Computed values

Compound; Space group; Functional; Result
Ag5Ga3; P-4m2; DFT-r2SCAN; "ωp 6.26 eV; r.m.s. Fermi speed 9.16 ×10⁵ m/s; ρλ 12.7 ×10⁻¹⁶ Ω m²; lowest free-carrier plasma energy 4.63 eV; largest intraband plasma frequency 6.94 eV; product of bulk resistivity and mean free path (ρ0λ) along the optimal axis 10.8 ×10⁻¹⁶ Ω m²"
Pd6Cu5P; Immm; DFT-r2SCAN; "reflectance at 450 nm 51 %; reflectance at 550 nm 59 %; reflectance at 633 nm 63 %; reflectance at 650 nm 63 %"
rutile-type IrO2; -; DFT-r2SCAN; "stiffness coefficient c11 339 GPa; stiffness coefficient c12 280 GPa; stiffness coefficient c13 211 GPa; stiffness coefficient c33 669 GPa; stiffness coefficient c44 117 GPa; stiffness coefficient c66 231 GPa"
Rb6O(PO4)Cl; F-43m, No. 216; DFT-r2SCAN; "avg. Bader charge (Rb) 0.83 e; avg. Bader charge (P) 3.83 e; avg. Bader charge (O) -1.58 e; avg. Bader charge (Cl) -0.88 e"
SrGdFe4C4; P4/mmm, No. 123; DFT-r2SCAN; "Gd 5d electron count per atom (filled states) 2.1; Gd 4f electron count per atom (filled states) 7.1; Gd 4f-band center vs. EF (occupied states) -5.27 eV; Fe 3d electron count per atom (filled states) 6.8; Fe 3d-band center vs. EF (occupied states) -2.52 eV; C 2p electron count per atom (filled states) 3.4"
Y2GeO5; P21/c, No. 14; r²SCAN+SOC; "spin splitting ΔEVB 0.00 meV; valence-band spin-splitting coefficient α 0.00 eV Å; conduction-band spin splitting 0.00 meV; k-linear conduction-band spin-splitting coefficient 0.00 eV Å"
ScHfRh2; Fm-3m, No. 225; DFT-r2SCAN; "avg. Bader charge (Sc) 1.59 e; avg. Bader charge (Hf) 1.61 e; avg. Bader charge (Rh) -1.60 e"
Li2Sr4Cd3P6; Cmcm, No. 63; DFT-r2SCAN; "E above hull 0.0 meV atom⁻¹; energy of cohesion 3.23 eV per atom; density ρ 4.32 g/cm^3"